Calculated properties

Crystal, Symmetry, System, Functional, Remark, Result
ordered Ga0.4Al0.6P0.2Sb0.8, Cm, "neutral Al vacancy (next to 4 Sb), supercell size: 30 atoms, reference: pure elements", PBEsol, doubtful, formation energy 1.9 eV
Pb2ZrTiO6, P4mm, -, PBE, -, heat of formation -2.4 eV per atom
NaH, Fm-3m, "neutral Li interstitial, 32-atom cell, H-rich", r²SCAN, doubtful, formation energy 2.5 eV
full-Heusler VMn2Si, -, -, PBEsol, -, net magnetic moment μ 0.2 μ_B/atom
Li9Al4(001) surface, C2/m, thickness t = 5.2 Å, r²SCAN+D3(BJ), -, calculated electronic band gap 0.0 eV
AlSb(110) surface, -, thickness t = 4.4 Å, PBE, -, surface energy 0.5 J m-2
YNiPt4, Cmmm, -, PBEsol, -, crystal density 15.36 g/cm^3; average nearest-neighbor distance ⟨d_NN⟩ 2.621 Å; cell length a 5.335 Å; b-axis lattice constant 8.662 Å; cell length c 4.343 Å; average distance from Ni to its 6 nearest neighbors 2.554 Å
Al3NPAs, Imm2, -, HSE06@PBE, -, calculated electronic band gap 1.2 eV